When the recoil ejection of AlCl2 from the surface of reconstructed a-Al2O3 surface with OH, where Cl has displaced OH at 5.4 per square nanometre (23.68 eV of recoil energy imparted along the outward normal to the entire AlCl2 moiety, attached via 2 Al–O bonds with its Al lying 1.77 Å beneath the topmost atom, 1.11 nm² simulation cell, 0 K, single run) is calculated with r2SCAN molecular dynamics (remark: a learned potential made the glass), the outward z-displacement of AlCl2 at time 61.57 fs is 3.56 Å, the outward z-displacement of AlCl2 at time 72.07 fs is 4.05 Å, the outward z-displacement of AlCl2 at time 82.57 fs is 4.51 Å and the outward z-displacement of AlCl2 at time 94.57 fs is 5.02 Å.